DFT results

We ran r2SCAN on MgPd5Sb (space group P4/mmm) and found that its imaginary part of the interband dielectric function at 0.5 eV is 30, its imaginary part of the interband dielectric function at 0.75 eV is 22, its imaginary part of the interband dielectric function at 1 eV is 27, its imaginary part of the interband dielectric function at 1.25 eV is 47, its imaginary part of the interband dielectric function at 1.5 eV is 34 and its imaginary part of the interband dielectric function at 2 eV is 20.

We ran r2SCAN on Sc8P3Te4Se (space group R-3m) and found that its average Bader charge of Sc is 1.61 e, its average Bader charge of P is -2.03 e, its average Bader charge of Te is -1.31 e and its average Bader charge of Se is -1.53 e.

We ran r2SCAN on Pd5Cu2In (space group I4/mmm) and found that its avg. Bader vol. (Pd) is 16.0 Å³, its avg. Bader vol. (Cu) is 11.7 Å³ and its avg. Bader vol. (In) is 14.2 Å³.

We ran r2SCAN on YPd4CuGa2 (space group R-3m) and found that its electron occupation of the 4d subshell per yttrium atom is 1.8, its E_F-referenced center of mass of the occupied Y 4d partial DOS is -2.67 eV, its electron occupation of the 4d subshell per palladium atom is 9.3, its E_F-referenced center of mass of the occupied Pd 4d partial DOS is -3.45 eV, its electron occupation of the 3d subshell per copper atom is 9.7 and its E_F-referenced center of mass of the occupied Cu 3d partial DOS is -2.64 eV.

We ran r2SCAN with spin–orbit coupling on Ba5Re3O15Br (space group P6_3cm) and found that its valence-band spin splitting Δ_v is 0.00 meV and its SOC-induced conduction-band spin splitting is 0.00 meV.

We ran r2SCAN+rVV10 on Cs2SnI3Cl (space group Immm) and found that its electron occupation of the 5p subshell per cesium atom is 6.0, its barycentre of the filled part of the Cs 5p band referenced to the valence band edge E_v is -8.90 eV, its electron occupation of the 5s subshell per tin atom is 1.9, its barycentre of the filled part of the Sn 5s band referenced to the valence band edge E_v is -5.98 eV, its electron occupation of the 5p subshell per tin atom is 1.6 and its electron occupation of the 5p subshell per iodine atom is 5.5.

When Rh2AsTe (space group P4mm) is calculated with r2SCAN+rVV10, the L* is 76, the CIELAB a* is -5, the CIELAB b* is -3 and the chroma (C*_ab) is 6.

We ran r2SCAN on GdY2Mg3ZnGa2 (space group Amm2) and found that its density of states at the Fermi level is 0.39 per eV per atom.